Relaxed structures from a DFT study of Co(CO)4 adsorbed on Co/Si-terminated CoSi(100) precovered with 6.8 Cl per nm²

They can include metastable forms and reference structures, such as a clean host or a free molecule. Learned potentials proposed many of the starting structures, and made any amorphous part.

A slab (Cl8Co48Si48), relaxed in rev-vdW-DF2 with the first 48 atoms held:
104
Lattice="12.4992 0 0 -3.1248 9.3744 0 0 0 25" pbc="T T F"
Co 0 2.219 6
Co 6.25 2.219 6
Co 3.125 5.344 6
Co 9.374 5.344 6
Co 0 8.469 6
Co 6.25 8.469 6
Si 0.983 0 6.055
Si 7.232 0 6.055
Si 4.107 3.125 6.055
Si 10.357 3.125 6.055
Si 0.983 6.25 6.055
Si 7.232 6.25 6.055
Si 4.687 0.58 6.874
Si 10.937 0.58 6.874
Co 2.468 1.562 6.929
Co 8.718 1.562 6.929
Si 1.562 3.704 6.874
Si 7.812 3.704 6.874
Co -0.657 4.687 6.929
Co 5.593 4.687 6.929
Si -1.562 6.829 6.874
Si 4.687 6.829 6.874
Co 2.468 7.812 6.929
Co 8.718 7.812 6.929
Co 4.687 2.468 8.21
Co 10.937 2.468 8.21
Co 1.562 5.593 8.21
Co 7.812 5.593 8.21
Co -1.562 8.718 8.21
Co 4.687 8.718 8.21
Si 0.58 1.562 8.264
Si 6.829 1.562 8.264
Si 3.704 4.687 8.264
Si 9.954 4.687 8.264
Si 0.58 7.812 8.264
Si 6.829 7.812 8.264
Co 5.344 0 9.139
Co 11.594 0 9.139
Si 3.125 0.983 9.084
Si 9.374 0.983 9.084
Co 2.219 3.125 9.139
Co 8.469 3.125 9.139
Si 0 4.107 9.084
Si 6.25 4.107 9.084
Co -0.906 6.25 9.139
Co 5.344 6.25 9.139
Si 3.125 7.232 9.084
Si 9.374 7.232 9.084
Co 0.024 2.209 10.401
Co 6.26 2.228 10.415
Co 3.144 5.35 10.421
Co 9.374 5.354 10.409
Co 0.024 8.473 10.405
Co 6.271 8.474 10.417
Si 4.11 3.124 10.502
Si 10.36 3.109 10.47
Si 7.221 6.24 10.515
Si 0.995 6.259 10.475
Si -2.129 9.354 10.477
Si 4.111 9.355 10.494
Si 4.686 0.541 11.328
Si 10.973 0.547 11.32
Co 2.479 1.518 11.323
Co 8.755 1.521 11.323
Si 1.562 3.654 11.313
Si 7.823 3.697 11.32
Co -0.678 4.656 11.279
Si -1.542 6.794 11.323
Co 2.496 7.789 11.32
Co 8.728 7.795 11.322
Co 5.625 4.655 11.364
Si 4.654 6.806 11.387
Co 1.554 5.536 12.517
Co 4.685 2.444 12.589
Co 11.012 2.472 12.563
Co -1.495 8.685 12.555
Co 4.857 8.784 12.614
Si 6.814 1.618 12.722
Co 7.862 5.613 12.65
Si 0.611 1.484 12.771
Si 9.966 4.648 12.768
Si 3.707 4.658 12.78
Si 0.648 7.753 12.848
Si 6.899 7.752 12.828
Co 2.228 3.009 13.435
Co 8.502 3.045 13.398
Co 2.262 9.316 13.438
Si 0.079 4.029 13.537
Co -0.866 6.108 13.459
Co 5.356 6.165 13.475
Co 8.527 9.24 13.549
Si 9.544 0.929 13.551
Si 9.495 7.148 13.565
Si 3.221 0.884 13.711
Si 6.372 4.043 13.724
Si 3.788 7.94 14.282
Cl 8.873 1.876 15.413
Cl 1.141 3.467 15.433
Cl -1.967 6.451 15.449
Cl 4.373 6.378 15.603
Cl 2.752 0.471 15.726
Cl 5.883 3.554 15.736
Cl 2.894 9.268 15.745
Cl 8.553 9.363 15.7
